{"compound": "bare β-Ga2O3(010)", "system": "etch step *OH + *OH → *O + H2O(g) (H2O forming from OH and a neighbouring OH; once the site has reacted with 2 HCl), 1.37 nm² cell", "method": "rev-vdW-DF2//r²SCAN+rVV10", "remark": "not checked against measurements; a higher saddle may lie on the way; includes a rearrangement after desorption; the initial surface may have a lower form; the saddle covers only a later part of the step; the surface is metastable, as it has a lower form", "maximum energy increase from any state to any later state along the reaction path, counting desorption [eV]": 2.25}
{"compound": "Si(100)-(2×1), with one H on each dimer atom", "system": "reaction Si-H* + VOCl3 → Si-VOCl2* + HCl (ligand exchange on a hydrogen-ended surface), 1.18 nm² cell", "method": "RPBE//r²SCAN+rVV10", "remark": "not checked against measurements; includes a rearrangement after desorption", "energetic span δE, max(E_j − E_i) with state j after state i, desorption included [eV]": 1.95}
{"compound": "outward diffusion of H at the stepped Rh(211) surface", "system": "the most weakly bound atom of an adsorbed layer of 9.9 H atoms/nm² (7 per cell), with the others left on the surface, from its most stable site 2.15 to 4.3 Å deep to that up to 2.15 Å deep", "method": "BEEF-vdW on rescaled rev-vdW-DF2 geometries", "remark": "not checked against measurements", "overall energy barrier without zero-point correction [eV]": 0.33}
{"compound": "ScF3(100) at its fivefold site", "system": "ligand transfer F* + SiBr4 → Br* + SiFBr3, which hands Br to a top Sc atom (originally bonded to 5 F), 1.62 nm² cell", "method": "HSE06-D3(BJ)//r²SCAN+rVV10", "remark": "r2SCAN+rVV10 missed its lab check on barriers; a more strongly bound state lies off this path", "highest overall barrier between any state and a later state, with the desorption step counted [eV]": 0.47}